Simulation summary

the reaction CCCHCO* → CHCC* + CO* on Ir(100) by harmonic transition-state theory on RPBE//rev-vdW-DF2 → log10(k_f/s⁻¹) at 200 °C 5.4, log10(k_f/s⁻¹) at 300 °C 6.9, log10(k_f/s⁻¹) at 400 °C 7.9, log10 of the backward rate constant in site⁻¹ s⁻¹ at 300 °C and unit coverages 1.7
surface reaction CH₃C(O)₂CHC(CH₂)O(ads) + O(ads) → CH₃C(O)₂CC(CH₂)O(ads) + OH(ads) on Mo(111) by harmonic transition-state theory on RPBE//rev-vdW-DF2 → log10 of the forward reaction rate per site in s⁻¹ at unit coverages and 200 °C -2.8, log10 of the forward reaction rate per site in s⁻¹ at unit coverages and 300 °C 0.0, log10 of the forward reaction rate per site in s⁻¹ at unit coverages and 400 °C 2.0, log10 of the backward rate constant in site⁻¹ s⁻¹ at 300 °C and unit coverages 3.4
reaction Rh(CH2CHCHCH2)(Cp)* → Rh(CH2CHCHCH)(Cp)* + H* on Rh(111) precovered with 1.9 (Cp) per nm², 1.57 nm² of surface per periodic cell by harmonic transition-state theory on rev-vdW-DF2 (remark: this method missed its lab check on clean surfaces' barriers; an adsorbate's ring lies on the surface, and has nearly left its metal; an adsorbed state may be short-lived; may be too fast, as any rise to the separated fragments isn't counted) → log10(k_f/s⁻¹) at 200 °C 7.9, log10(k_f/s⁻¹) at 300 °C 8.8, log10(k_f/s⁻¹) at 400 °C 9.4
the reaction Ru(C6H6)(chd)* → Ru(C6H6)* + chd* on Al-terminated RuAl(100) precovered with 22.3 Ru per nm², 1.61 nm² cell, chd: 1,3-cyclohexadiene by harmonic transition-state theory on RPBE//rev-vdW-DF2 (remark: the surface itself rearranges; an adsorbate's ring lies on the surface, and has nearly left its metal; it may split as it lands; the search may have missed a lower arrangement of the layer; no saddle, and the path may rise further; may be too fast, as any rise to the separated fragments isn't counted) → log10(k_f/s⁻¹) at 200 °C -1.8, log10(k_f/s⁻¹) at 300 °C 0.8, log10(k_f/s⁻¹) at 400 °C 2.7
elementary step Ti(N(CH₃)₂)Cl₂* → TiCl₂* + N(CH₃)₂* over Si–Ti-terminated Ti₅Si₃(0001) by harmonic transition-state theory on optB88-vdW//rev-vdW-DF2 (remark: the same calculation in rev-vdW-DF2 missed its lab check on barriers; the program warned about an electronic state) → log10(k_f/s⁻¹) at 200 °C 6.4, log10(k_f/s⁻¹) at 300 °C 7.5, log10(k_f/s⁻¹) at 400 °C 8.2, log10 of the backward rate constant in site⁻¹ s⁻¹ at 300 °C and unit coverages 8.8
N₂O* → NO* + N* on Ru(0001) precovered with 5.9 CH₃/nm², 1.02 nm² of surface per periodic cell by harmonic transition-state theory on RPBE//rev-vdW-DF2 → log10(k_f/s⁻¹) at 200 °C 9.0, log10(k_f/s⁻¹) at 300 °C 9.6, log10(k_f/s⁻¹) at 400 °C 10.0, log10 of the backward rate constant in site⁻¹ s⁻¹ at 300 °C and unit coverages -7.4, common logarithm of the reaction probability per surface collision from the gas phase at 300 °C, layer blocking not included -4.9
the reaction SiH3CH3* → SiH2CH3* + H* on Si-terminated Mo3Si(110) precovered with 8.9 Si per nm², 1.35 nm² cell by harmonic transition-state theory on r2SCAN+rVV10//rev-vdW-DF2 (remark: the same calculation in rev-vdW-DF2 missed its lab check on clean surfaces' barriers; the barrier may be too low, as DFT didn't follow the whole path) → log10(k_f/s⁻¹) at 200 °C 8.9, log10(k_f/s⁻¹) at 300 °C 9.4, log10(k_f/s⁻¹) at 400 °C 9.8, log10 of the backward rate constant in site⁻¹ s⁻¹ at 300 °C and unit coverages 0.1, log10 of the reactive uptake coefficient per gas-surface collision at T = 300 °C -2.3
the reaction Cu(acac)2* → Cu(acac)* + acac* on Al-terminated θ-CuAl2(001) precovered with 1.6 acac per nm², 1.83 nm² cell, acac: acetylacetonate by harmonic transition-state theory on RPBE//rev-vdW-DF2 (remark: the surface itself rearranges; the layer rearranges into a higher form than its reference, and a lower one may exist; an adsorbed state may be short-lived; it may split as it lands; the saddle has no imaginary mode on a rigid slab; the saddle is mainly another motion than the bond's breaking; may be too fast, as any rise to the separated fragments isn't counted) → log10(k_f/s⁻¹) at 200 °C 13.0, log10(k_f/s⁻¹) at 300 °C 13.1, log10(k_f/s⁻¹) at 400 °C 13.1
the reaction CH3Cl* → CH3* + Cl* on Al-terminated NiAl(100) by harmonic transition-state theory on r2SCAN+rVV10//rev-vdW-DF2 (remark: the same calculation in rev-vdW-DF2 missed its lab check on barriers) → log10(k_f/s⁻¹) at 200 °C 12.8, log10(k_f/s⁻¹) at 300 °C 12.9, log10(k_f/s⁻¹) at 400 °C 13.0, log10 of the backward rate constant in site⁻¹ s⁻¹ at 300 °C and unit coverages -12.3, log10 of the reactive uptake coefficient per gas-surface collision at T = 300 °C 0.0